Computed values

RPBE on r2SCAN geometries run on WS2, recoiling S atom, 2H polytype, coordination 3 to W, 168-atom box at 0 K, r2SCAN+rVV10-relaxed lattice, recoil direction about 3° from [11-20], 47° away from a neighbour bond, impact parameter 0.2 Å relative to the S atom 3.2 Å ahead, single 24.8 eV recoil trajectory (remark: not checked against measurements) finished: stored defect energy after relaxation = 6.34 eV
LAK with a full core hole on r2SCAN geometries run on amorphous InGaO_x (In/Ga = 3/1), O atom (neighbours In at 2.02 Å (which has 4 O), In at 2.10 Å (5 O), In at 2.12 Å (6 O); 3.16 Å from the defect) at an O vacancy (charge +2; the missing O was bonded to 2 In and 1 Ga; nearest metals Ga at 2.1 Å, In at 2.5 Å, In at 2.7 Å, In at 3.1 Å and In at 3.2 Å) (remark: such values missed their lab check; a learned potential made the glass) finished: O K-edge absorption onset shift relative to the same atom without the defect = -0.67 eV, E_centroid(with defect) − E_centroid(without defect) for the same atom's O K-edge absorption = 0.11 eV
r2SCAN ΔSCF on r2SCAN+rVV10 geometries run on bare β-Si3N4(0001), surface Si atom (bonded to 3 N, and to C of the adsorbate; 0.2 Å below the adsorbate-free surface's top heavy atom) beside intact adsorbed hexafluorobutadiene, coverage 0.67 per nm² (remark: its lab check passed, but had no case like this; the surface is metastable, as it has a lower form; at best metastable, as a reacted form is lower) finished: Si 2p3/2 binding energy (referenced to the vacuum level of the adsorbate-free surface, calibrated to one measured line) = 106.27 eV, silicon 2p3/2 core-electron binding energy shift (ΔCEBE) from the same level in the substrate = -0.54 eV, initial-state contribution to the Si 2p3/2 core-level shift relative to the substrate peak = -0.54 eV, ΔBE_final(Si 2p3/2) vs. substrate peak = 0.00 eV
r2SCAN on HSE06 geometries run on wurtzite AlN (P63mc), Hf on Al's site next to Zr on Al's site, charge +1, spin 1/2, about C1 symmetry, nucleus: Hf with 4 N at 2.03 to 2.08 Å, part of the defect, 3.05 Å from the atom with the most spin finished: spin-up minus spin-down electron count in the atom's Voronoi cell = 0.256 electrons
HISS run on Zn on Hf's site near the interface of amorphous HfO2 on amorphous InGaZn4O7, 1.9 Å into the amorphous HfO2 from interface 2, at a site bonded to 8 O, Fermi level at the VBM of amorphous InGaZn4O7, against hcp Zn and hcp Hf (remark: one site in one model; includes a wider rearrangement of the stack; a hybrid's energy for a metal is a doubtful reference; not checked against measurements) finished: formation energy (q = -2) = 13.68 eV
HSE06 on r2SCAN geometries run on amorphous multicomponent oxide with In, Ga and Zn cations in a mole ratio of 1:4:1, O atom (bonded to 1 In, 1 Ga and 1 Zn; 2.71 Å from the defect) at interstitial H (charge -1; as H on metal; nearest metals Zn at 1.8 Å, In at 1.9 Å, Ga at 2.9 Å, Zn at 2.9 Å and In at 3.1 Å) (remark: such values missed their lab check; a learned potential made the glass; usually not the lowest form at this charge) finished: ¹⁷O quadrupolar coupling constant C_Q = 5.15 MHz
HSE06 on r2SCAN geometries run on amorphous In-Ga-Zn oxide (In:Ga:Zn = 1:1:2), O atom (bonded to 2 Ga and 1 Zn; 2.77 Å from the defect) at an O vacancy (charge 0; the missing O was bonded to 2 Ga and 1 Zn; nearest metals Ga at 1.5 Å, Ga at 1.7 Å, Zn at 2.0 Å, Zn at 3.5 Å and Ga at 3.6 Å) (remark: such values missed their lab check; a learned potential made the glass) finished: ¹⁷O quadrupolar coupling constant C_Q = 5.13 MHz
r2SCAN meta-GGA run on added Ta atom in a-SiO2, charge state 0, averaged over the lowest-energy site in each cell (remark: not checked against measurements; a learned potential made the glass) finished: E_sol (ref. bulk Ta) = 3.53 eV, solution energy relative to an isolated Ta atom = -4.39 eV